First-principles data

* model native oxide of Cu: Cu2O(100), bridging OH coverage 5.6 per nm², MoCl5 adsorbed on a full inhibitor layer of ethanol (bound by EtOH + OH* → C2H5O* + H2O; 5.6 per nm²), less one molecule per cell,, lateral cell area: 1.43 nm²: optB88-vdW//r²SCAN+rVV10 (remark: not checked against measurements) non-dissociative adsorption energy (negative if bound) -1.41 eV
* bare p(2×2) buckled-dimer (100) surface of silicon modified by adding 0.8 HCl per square nanometer, recoil ejection of Cl from the surface, outermost Cl coordinated to 1 Si of the surface, kicked straight out along the normal, lateral cell area 1.18 nm², 0 K: PBEsol on r²SCAN geometries (remark: the same calculation in r2SCAN missed its lab check on differences between elements' cohesive energies) single-point removal energy of neutral Cl with no geometry optimization 4.35 eV
* wurtzite GaN (space group P63mc), As on N's site, charge +1, spin 1/2, about C1 symmetry, nucleus: N with 4 Ga at 1.93 to 1.97 Å, 3.2 Å from the atom with the most spin: r²SCAN on HSE06 geometries (remark: the sign means little, as η is near 1) CQ(¹⁴N) -0.34 MHz
* rhombohedral BaTiO3 (space group R3m), Cr on Ba's site: r2SCAN shortest Cr–O bond length, q = 0 2.02 Å, off-centre displacement of the Cr atom at charge 0 1.22 Å
* vapor-phase ligand metathesis of VOCl3 with AlH3 giving VH(O)Cl2 and AlH2Cl: transition-state theory with Eckart tunneling on r²SCAN-D4//ωB97X-D3(BJ) (remark: not checked against measurements; in ωB97M-V at 300 °C it's limited by collisions, so only an upper bound; overstated, as the saddle lies below the reactants; the pair may be trapped as a complex) decadic logarithm of the reaction rate constant in cm³ per molecule per second at 100 °C in the high-pressure limit -9.4, decadic logarithm of the reaction rate constant in cm³ per molecule per second at 200 °C in the high-pressure limit -9.3, decadic logarithm of the reaction rate constant in cm³ per molecule per second at 300 °C in the high-pressure limit -9.4, decadic logarithm of the reaction rate constant in cm³ per molecule per second at 400 °C in the high-pressure limit -9.7
* amorphous InGaZnO4 (cooled at 270 K/ps), In atom (bonded to 5 O; 3.88 Å from the defect) at an O vacancy (charge +2; the missing O was bonded to 3 In; nearest metals In at 2.3 Å, In at 2.5 Å, In at 2.7 Å, In at 3.2 Å and Ga at 3.5 Å): r2SCAN (remark: not checked against measurements; a learned potential made the glass; without the cell's charged background, about 0.2 eV higher per unit of positive charge; with the core hole its sign may differ) In 1s BE shift (initial state only) vs. mean In BE of the defect-free film 0.19 eV, initial-state ΔBE(In 1s) vs. the same atom without the defect -0.08 eV
* vacancy-compensated Pbcn-HfO2 containing 6.25 at.% La and 6.25 at.% Sc on a cation basis with 3.12% of its O sites empty, unstressed, disorder represented by a single Hf28La2Sc2O62 quasirandom cell: r²SCAN+rVV10 effective coordination number of lanthanum 5.6, mean La bond length 2.378 Å, effective coordination number of hafnium 5.7, mean Hf bond length 2.075 Å, effective coordination number of scandium 5.2, mean Sc bond length 2.092 Å
* one Cr atom on suspended single-layer 1H-MoS2 with a vacancy cluster of one Mo plus three nearest-neighbour S atoms, cut from the top face: r²SCAN+rVV10 (remark: not checked against measurements; leaving the opening costs more) Eb(top→bottom) through the sheet, referenced to the landing site 0.19 eV, bottom-to-top penetration barrier (Eb) from the as-landed adsorbed state 0.08 eV
* AlN (space group P6_3mc), B4 structure, uniaxial strain εzz with z ⊥ (10-10), εxx = εyy = 0: r2SCAN volumetric strain at a tensile strain of 1.2% 1.2 %, volumetric strain at a tensile strain of 3% 3.0 %, volumetric strain at a tensile strain of 6% 6.0 %, volumetric strain at a tensile strain of 9% 9.0 %, volumetric strain at a tensile strain of 12% 12.0 %, volumetric strain at a tensile strain of 15% 15.0 %
* gaseous WH2Cl3, name: trichlorodihydridotungsten: CCSD(T)//ωB97X-D3(BJ) (remark: not checked against measurements) anion vertical detachment energy 3.16 eV
* CH3CH* → CH2CH* + H* on the Mo/Si-terminated (110) surface of tetragonal MoSi2: r²SCAN+rVV10//rev-vdW-DF2 (remark: not checked against measurements) energy change of the surface reaction, each species adsorbed on its own 0.26 eV
* Si-doped β-Ga2O3 (C2/m, 4.17% of Ga sites substituted, 1.6×10²¹ cm⁻³), uncharged dopants in a regular array, each next to 4 oxygen atoms, r2SCAN lattice as before doping, mirror-only site symmetry, SOC ignored: HSE06 on r²SCAN geometries (remark: not checked against measurements) ΔE on doping of the lowest split VBM level -0.075 eV, spectral weight of the lowest VBM-derived level 35 %, dopant-induced energy shift of the second-lowest-lying state split from the valence-band edge -0.009 eV, VBM spectral weight (second split component from the bottom) 53 %
* dissociation of adsorbed CH3Cl into adsorbed CH3 and Cl on the N/Ti-terminated TiN(100) surface: harmonic transition-state theory on RPBE//rev-vdW-DF2 (remark: a structure isn't fully relaxed; the reactant is unbound in this method, so this means little) base-10 logarithm of the forward reaction rate constant in s⁻¹ at 200 °C 10.3, base-10 logarithm of the forward reaction rate constant in s⁻¹ at 300 °C 10.9, base-10 logarithm of the forward reaction rate constant in s⁻¹ at 400 °C 11.4
* Ge, oxygen-oxygen pair (O(i)–O(i)), at the measured lattice, charge 0, Cs symmetry, local vibrational mode: the 2nd highest of 4, shared by the defect's O and O: r2SCAN harmonic wavenumber shift Δν̃ of the doubly ¹⁸O-labeled defect relative to the ¹⁶O/¹⁶O defect -39.4 1/cm
* F_i defect in amorphous In-Ga oxide, cation ratio In:Ga = 3:1, fluoride site at q = -1, F–In bond lengths 2.09, 2.34 and 2.37 Å, EF at the CBM, referenced to ½F2: HISS (remark: a learned potential made the glass; not checked against measurements; one site in one model; includes a lasting rearrangement of the glass) energy required to form the defect in charge state -1 -3.55 eV
* orthorhombic Pca2_1 ZrO2 with Gd and Ge on 6.25% and 3.12% of the cation sites and compensating V_O on 1.56% of the O sites, unstressed, one Zr29Gd2GeO63 SQS, +P to −P along the lowest unconstrained path located, 32 f.u. switched: HSE06 on r²SCAN+rVV10 geometries (remark: 4f levels left out) theoretical E_gap (at the transition state) 5.2 eV